Calculated properties

Ca2VO3 in P-3m1, no. 164 by HSE => calculated smallest direct gap 3.07 eV
ScMoSi in Pnma, (102) surface by r²SCAN => surface energy 2.2 J/m²
Li4FeNbW2O12 in P1, no. 1 by r2SCAN+U => compression modulus 121 GPa
Mg7Sn in P-6m2 by r²SCAN => elastic shear modulus 17 GPa, modulus of elasticity in tension 44 GPa
(103)-oriented LaAgSb2 surface in P4/nmm, no. 129 by r2SCAN+rVV10 => surface energy 1.0 J/m²
ZrCuSiAs in P4/nmm, no. 129 by GGA-PBEsol => net magnetic moment μ 0.0 μB per atom
ErTa7O19 in P-6c2 by r²SCAN (remark: 4f moments left out) => net magnetic moment μ 0.0 μB per atom
(100)-oriented TiNb5C4 surface in C2/m, no. 12 by the study of adsorption in HSE06 (starting from r2SCAN's structures) => E_ads(H) from HSE06 -1.205 eV
Hf3Zr2Ge3 in Cmcm, no. 63 by r²SCAN => average volume per atom 19 Å^3/atom
SrRh2Ge2 in I4/mmm by r²SCAN => ρ_calc 7.64 g/cc, signed distance to the hull of all other phases (positive above) -110 meV/atom, crystal binding energy relative to isolated atoms 4.94 eV/atom, electronic density of states at the Fermi level N(E_F) 0.27 per eV per atom
Co2BeSi in P4/mmm by r²SCAN => ΔH_f -0.4 eV/atom
niobium monosulfide in Fm-3m, no. 225, no spin by r²SCAN => ρ_calc 6.47 g/cc, crystal binding energy relative to isolated atoms 5.30 eV/atom, electronic density of states at the Fermi level N(E_F) 0.882 per eV per atom
(110)-oriented ZrTiIr surface in I4mm, no. 107, slab: large by r²SCAN => r²SCAN adsorption energy of F -2.878 eV
KSbP2Se6 in P21 by HSE => calculated energy band gap 2.6 eV
La2NiBi in Pnma, no. 62 by r²SCAN => average volume per atom 29 Å^3/atom
Nd3AgSiS7 in P6_3, no. 173 by r2SCAN+rVV10 => ΔH_f -1.8 eV/atom
AgCd2AlTe4 in I-42m by r2SCAN+rVV10 => average volume per atom 32 Å^3/atom
ordered Ba0.875Sr0.125NiF4 in P1, no. 1 by r2SCAN+U => calculated energy band gap 5.0 eV
Y2Ir3Ge5 in Ibam, no. 72 by r²SCAN => elongation of the Wulff shape 1.11, flatness of the equilibrium crystal shape 1.08, Wulff area fraction of the main facet family 20 %, weighted surface energy of the Wulff shape 1.282 J/m², formation energy of a 5-nanometer particle -0.600 eV/atom, Wulff shape sphericity Ψ 0.96
BaZnGaF7 in P2_1/c, no. 14 by r²SCAN => ρ_calc 5.14 g/cc, signed distance to the hull of all other phases (positive above) -4 meV/atom, crystal binding energy relative to isolated atoms 4.50 eV/atom
PrMo2Si2C in P4/mmm, no. 123 by r²SCAN (remark: 4f moments left out) => net magnetic moment μ 0.0 μB per atom
Ni11Ge2Te4 in P4mm, no. 99 by r2SCAN+rVV10 => ρ_calc 8.45 g/cc, signed distance to the hull of all other phases (positive above) 22 meV/atom, crystal binding energy relative to isolated atoms 4.46 eV/atom, electronic density of states at the Fermi level N(E_F) 0.51 per eV per atom
Ag2GeSe2S in Cmc21 by a search for surface states (r2SCAN+rVV10) => calculated extent of unoccupied surface states into the band gap 0.00 eV, calculated in-gap extent of occupied surface states above the bulk VBM 0.00 eV, calculated combined extension of occupied and unoccupied surface states into the gap 0.00 eV
PbY2Te4 in P2/m by r2SCAN+rVV10 => ρ_calc 6.02 g/cc, signed distance to the hull of all other phases (positive above) 35 meV/atom, crystal binding energy relative to isolated atoms 4.42 eV/atom